When Li3Sc3Pd2PtSi3 (Imm2) is calculated with GAM, the volume per atom is 14.5 Å³/atom.

When C₃H₉ISn (No. 11) is calculated with r2SCAN+D3(BJ)-ATM (remark: doubtful), the harmonic average of the effective mass of holes over crystal directions is 3.288 m_e.

We ran r2SCAN meta-GGA on Cs₂PdO₂ (No. 71) and found that its calculated Eg (direct) is 1.236 eV.

We ran EAM (force field) on Ti₂MoAl₃ (No. 65) and found that its VRH shear modulus G is 19.91 GPa, its polycrystalline Young's modulus (Hill) is 54.07 GPa, its ν_VRH is 0.358, its longitudinal sound speed in the polycrystalline material is 4.562 km/s, its shear sound speed (polycrystalline) is 2.146 km/s and its Debye temperature ΘD from the average sound velocity is 277.2 K.

We ran WC on FeIr₂Al₄ (No. 139) and found that its near-Fermi-level density of states (DOS, window half-width ≈ 0.4 eV) is 0.351 states/eV per atom.

When C20H16Br4FeS8Se8 (P-1) is calculated with rVV10, the near-Fermi-level density of states (DOS, window half-width ≈ 0.4 eV) is 0.124 states/eV per atom, the spin polarization around the Fermi energy is -42.02 % and the largest atomic spin magnetic moment is 3.596 Bohr magnetons.

When NpO2F2 (R-3m) (+2% uniaxial strain along [11-20]) is calculated with rVV10, the volume per atom is 15.5 Å³/atom.

When B5NPAs3 (Imm2) is calculated with MACE-MPA-0 (machine-learned potential), the heat of formation is 0.00 eV atom⁻¹.

We ran PET-OMat-S (machine-learned potential) on MnCu₂ (No. 71) (remark: doubtful: it relaxed to a cell whose proportions differ from the given one's by over 8%) and found that its volume per atom is 12.6 Å³/atom.

We ran PET-OMat-S (machine-learned potential) on LuNbSe₄ (No. 15) (+0.5% biaxial strain in the (001) plane) and found that its volume per atom is 24.5 Å³/atom.

We ran r2SCAN+D3(BJ) on AgNCO (No. 6) (Pm order with 100% unlike pairs) and found that its configurational energy (P21/m ordering taken as zero) is 56.53 meV per atom.

When MgFe₂Pd₉ (No. 139) is calculated with EAM (force field), the volume per atom is 14.7 Å³/atom.